{"formula": "tetragonal Ni6CuGa", "sg": "P4/mmm, No. 123", "xc": "r²SCAN", "bulk modulus B_0 [GPa]": 203}